## polar orthorhombic HfO2 with Ti substituting for 6.25% of the cations, (111) epitaxial film, -1% biaxial strain, alloy modeled by one Hf30Ti2O64 SQS
r2SCAN meta-GGA results
remark: not checked against measurements
a-axis lattice constant: 5.216 Å
b-axis length: 4.991 Å
c-axis lattice parameter: 5.027 Å

## oxygen vacancy in amorphous mixed In–Ga oxide, metal ratio In:Ga = 1:1, 180-atom cell, configuration 8
DD-PBE0 + transition-state theory with r2SCAN prefactors results
remark: a learned potential made the glass; not checked against measurements
log10 defect diffusivity (cm²/s), 100 °C, E_F at conduction band minimum, trapping at q = 0: -26.2
log10 defect diffusivity (cm²/s), 200 °C, E_F at conduction band minimum, trapping at q = 0: -20.6
log10 defect diffusivity (cm²/s), 300 °C, E_F at conduction band minimum, trapping at q = 0: -17.0
log10 defect diffusivity (cm²/s), 400 °C, E_F at conduction band minimum, trapping at q = 0: -14.5

## β-Si3N4(0001) with 6.0 NH2 and 6.0 NH per nm², Hf atom (in C9H24HfN3; bonded to 3 N, and to 2 N of the surface) of the adsorbed product of the step N-H* + Hf(NEtMe)4 → N-Hf(NEtMe)3* + HNEtMe, coverage 0.67 per nm²
PBEsol ΔSCF on r2SCAN+rVV10 geometries results
remark: its lab check passed, but had no case like this; its calibration, in a metal, may not carry over; the product may have lower forms; less sure for a transition metal in a compound
Hf 4f7/2 core ionization energy (relative to the vacuum level of the surface with no adsorbate, calibrated using one experimental peak): 18.94 eV

## a free-standing (010) film of 6 cation layers cut from monoclinic (P21/c) Hf0.5Zr0.5O2, Hf and Zr in alternate planes, bare
HSE06 on r2SCAN+rVV10 geometries results
remark: not checked against measurements; the k-mesh can miss a band edge
two-surface average ionization energy (IE): 9.01 eV
mean of the top- and bottom-surface EAs: 3.77 eV
calculated band gap E_g (counting any surface states): 5.2 eV